Computed values

[r2SCAN] monoclinic Mo2P (dimolybdenum phosphide) [P2_1/m]: Re εr at 633 nm wavelength = 9.4, dielectric loss factor ε″ at 633 nm wavelength = 34
[r2SCAN] rhombohedral AgZn17Zr [R3m]: Re εr at 633 nm wavelength = -2.1, dielectric loss factor ε″ at 633 nm wavelength = 35
[r2SCAN] rhombohedral InPd2Sc4Zn [R-3m]: Re εr at 633 nm wavelength = 1.1, dielectric loss factor ε″ at 633 nm wavelength = 7.7
[r2SCAN] monoclinic As2OZr6 [C2/m]: Re εr at 633 nm wavelength = 3.4, dielectric loss factor ε″ at 633 nm wavelength = 22
[r2SCAN] tetragonal Ir2RuV [P4/mmm]: Re εr at 633 nm wavelength = 1.1, dielectric loss factor ε″ at 633 nm wavelength = 42
[r2SCAN] tetragonal In3MgSn4Sr2 [P-4m2]: Re εr at 633 nm wavelength = 9.1, dielectric loss factor ε″ at 633 nm wavelength = 28
[r2SCAN] SrAg2Al [R-3m]: Re εr at 633 nm wavelength = -7.6, dielectric loss factor ε″ at 633 nm wavelength = 4.7
[r2SCAN] MnP-type iron monoarsenide [Pnma]: Re εr at 633 nm wavelength = 11, dielectric loss factor ε″ at 633 nm wavelength = 28